ZrIr2As2 in I4/mmm | PBEsol+SOC | density of states within about 0.2 eV of the Fermi level 0.460 states/eV per atom